Computed values

Within PBEsol, ScSe (scandium monoselenide) (P63/mmc) is found to have an electron-phonon resistivity at room temperature along the direction of highest conductivity of 26.62 μΩ·cm, a ρ_max/ρ_min over crystal directions of 1.51, a phonon-limited electrical resistivity at 77 K from the Ziman formula of 4.79 μΩ·cm, a phonon-limited (1/ρ)(dρ/dT) at room temperature of 0.37 % per K, a Drude scattering time τ at room temperature of 10.6 fs and a plasma frequency (PBEsol) of 3.67 eV.
Th2Bi2AsSe (P4mm) was studied in PBEsol, where its electron-phonon resistivity at room temperature along the direction of highest conductivity equals 7.26 μΩ·cm, its ρ_max/ρ_min over crystal directions equals 108.32, its phonon-limited electrical resistivity at 77 K from the Ziman formula equals 2.16 μΩ·cm, its phonon-limited (1/ρ)(dρ/dT) at room temperature equals 0.346 % per K, its Drude scattering time τ at room temperature equals 19.3 fs and its plasma frequency (PBEsol) equals 4.84 eV.
Within PBEsol, ThPtGa (P-62m) is found to have an electron-phonon resistivity at room temperature along the direction of highest conductivity of 32.83 μΩ·cm, a ρ_max/ρ_min over crystal directions of 1.52, a phonon-limited electrical resistivity at 77 K from the Ziman formula of 8.82 μΩ·cm, a phonon-limited (1/ρ)(dρ/dT) at room temperature of 0.344 % per K, a Drude scattering time τ at room temperature of 14.5 fs and a plasma frequency (PBEsol) of 2.82 eV.
HfZr (Pmma) was studied in PBEsol, where its electron-phonon resistivity at room temperature along the direction of highest conductivity equals 34.09 μΩ·cm, its ρ_max/ρ_min over crystal directions equals 1.20, its phonon-limited electrical resistivity at 77 K from the Ziman formula equals 7.31 μΩ·cm, its phonon-limited (1/ρ)(dρ/dT) at room temperature equals 0.35 % per K, its Drude scattering time τ at room temperature equals 7.8 fs and its plasma frequency (PBEsol) equals 4.06 eV.
LiNiAl2 (Fm-3m) was studied in PBEsol, where its electron-phonon resistivity at room temperature along the direction of highest conductivity equals 4.93 μΩ·cm, its ρ_max/ρ_min over crystal directions equals 1.00, its phonon-limited electrical resistivity at 77 K from the Ziman formula equals 0.44 μΩ·cm, its phonon-limited (1/ρ)(dρ/dT) at room temperature equals 0.41 % per K, its Drude scattering time τ at room temperature equals 21.2 fs and its plasma frequency (PBEsol) equals 6.84 eV.
Within PBEsol, Th2Al (I4/mcm) is found to have an electron-phonon resistivity at room temperature along the direction of highest conductivity of 25.44 μΩ·cm, a ρ_max/ρ_min over crystal directions of 1.78, a phonon-limited electrical resistivity at 77 K from the Ziman formula of 7.52 μΩ·cm, a phonon-limited (1/ρ)(dρ/dT) at room temperature of 0.35 % per K, a Drude scattering time τ at room temperature of 7.9 fs and a plasma frequency (PBEsol) of 4.16 eV.